Calculated properties

formula	case	functional	remark	result
interstitial H near the interface of HfO2 on Ge(001)	3.9 Å into the Ge from interface 1, the upper (001) face of Ge against HfO2, bonded to 1 Ge at charge +1, bonded to 1 Ge at charge -1	TASK	one site in one model; a metastable level in HSE06; its depth differs with its charge; the same calculation in HSE06 missed its lab check	transition level above valence band of Ge (0/-1) 0.20 eV
interstitial H near the interface of pseudomorphic Ge on Si(001)	0.0 Å into the Si from interface 1, bonded to 1 Ge + 1 Si at charge +1, bonded to 1 Si at charge -1	HSE06	one site in one model; one charge is only metastable; this method missed its lab check	transition level above valence band of Ge (+1/-1) -0.10 eV; transition level below conduction band of Ge (+1/-1) 0.55 eV; transition level above valence band of Si (+1/-1) 0.86 eV; transition level below conduction band of Si (+1/-1) 0.26 eV; transition level above valence band of Ge (0/-1) -0.33 eV; transition level below conduction band of Ge (0/-1) 0.78 eV
regular Ge-Ge bond with added H near the GeO₂/Ge(001) interface (model 2)	0.0 angstroms inside the germanium from interface 1	TASK	one site in one model; a metastable level in HSE06; the same calculation in HSE06 missed its lab check	transition level above valence band of Ge (0/-1) 0.13 eV
Ge monovacancy near the interface between SiO₂ and Ge(001)	4.9 Å into the Ge from interface 1, at a site bonded to 4 Ge	TASK	one site in one model; one charge is only metastable; not converged with the cell's size; the same calculation in HSE06 missed its lab check	transition level above valence band of Ge (+1/0) -0.41 eV; transition level above valence band of Ge (0/-1) -0.03 eV
interstitial H near the interface of Al2O3 on Ge(001)	0.9 Å into the amorphous Al2O3 from interface 1, the upper (001) face of Ge against Al2O3, bonded to 1 O at charge +1, bonded to 1 O at charge -1	r2SCAN	one site in one model; one charge is only metastable; includes a wider rearrangement of the stack; the H stays a proton, with its electrons on the stack's own atoms; the same calculation in HSE06 missed its lab check	transition level above valence band of Ge (+1/0) 0.38 eV; transition level above valence band of Ge (0/-1) -0.02 eV